Task: estimate the r2SCAN result for low-density amorphous InGaZnO4 (mass density 4.75 g/cm³) containing an Cl_i defect (charge -1, as a chloride ion, with Cl bonded to In at 2.60 Å, Ga at 2.67 Å) (remark: a learned potential made the glass).
Answer: wavenumber of the highest harmonic normal mode of the defect in a frozen host 212 1/cm and Bader partial charge on that chlorine -0.68 e

Task: estimate the r2SCAN result for interstitial O in amorphous In-Ga-Zn oxide (In:Ga:Zn = 4:1:1) (charge -2, as an oxide ion, with O bonded to In at 2.03 Å, In at 2.03 Å, In at 2.26 Å) (remark: a learned potential made the glass).
Answer: wavenumber of the highest harmonic normal mode of the defect in a frozen host 681 1/cm and Bader partial charge on that oxygen -1.26 e

Task: estimate the r2SCAN result for a-In-Ga-O (In:Ga = 1:1) containing an F_i defect (defect charge -1, fluoride anion with In–F bonds of 2.16 Å and 2.28 Å) (remark: a learned potential made the glass).
Answer: wavenumber of the highest harmonic normal mode of the defect in a frozen host 358 1/cm and Bader partial charge on that fluorine -0.81 e

Task: estimate the r2SCAN result for amorphous indium gallium oxide (1:5 In:Ga) with one O replaced by Cl (charge +1, as a chloride ion, with Cl bonded to Ga at 2.33 Å, Ga at 2.36 Å, Ga at 2.62 Å) (remark: a learned potential made the glass).
Answer: wavenumber of the highest harmonic normal mode of the defect in a frozen host 305 1/cm and Bader partial charge on that chlorine -0.61 e